Simulation summary

Crystal & Space group & Case & Functional & Remark & E_form [eV] \\
\hline
defect chalcopyrite Ga₂HgSe₄ & I4̄ & neutral mercury-on-gallium antisite (site 1 of 2), 35-atom cell, from the pure elements & PET-OMat-S (machine-learned potential) & - & 1.68 \\
Nb₂TaN₃ & P6̄m2 & neutral tantalum-site vacancy, 24-atom cell, from the pure elements & DFT-PBE & - & 3.61 \\
SnAuY & P6₃mc & neutral gold-site vacancy, 36-atom cell, from the pure elements & MACE-MPA-0 (machine-learned potential) & - & 1.64 \\
ZnCd₂S₃ & Cmc2₁ & neutral cadmium-site vacancy (site 2 of 2), 24-atom cell, from the pure elements & DFT-PBE & - & 3.87 \\
NbPb₂ScO₆ & Amm2 & neutral interstitial niobium, 30-atom cell, from the pure elements & MACE-MPA-0+D3(BJ) (machine-learned potential) & - & 2.71 \\
Pt₂NbSi₃ & Pmc2₁ & neutral platinum-site vacancy (10-fold site), 24-atom cell, from the pure elements & DFT-PBEsol & - & 2.54 \\
Zn₃CdO₄ & P4̄m2 & neutral interstitial zinc, 32-atom cell, from the pure elements & DFT-PBE & doubtful & 2.06 \\
HfTi2N3 & I4/mmm & neutral N vacancy (next to 1 Hf and 5 Ti), 30-atom cell, from the pure elements & DFT (r2SCAN) & doubtful: it includes the strain energy of another functional's geometry & 3.50 \\